First-principles data

K9Hg5TlTe5 (potassium mercury thallium telluride) [P4_2/m] by r2SCAN+rVV10 → G 11 GPa, Young's modulus 27 GPa
CdLa2As2P2 [P2_1] by r²SCAN → G 38 GPa, Young's modulus 96 GPa